r2SCAN+rVV10 run on NbS₃ (niobium trisulfide) (No. 2) finished: vertical distance between the top and bottom atoms of a layer = 6.22 Å, interlayer spacing in the crystal = 9.11 Å, shortest interlayer contact = 3.55 Å
r2SCAN+rVV10 run on NbSe2Br2 (P-1) finished: vertical distance between the top and bottom atoms of a layer = 4.37 Å, interlayer spacing in the crystal = 6.67 Å, shortest interlayer contact = 3.60 Å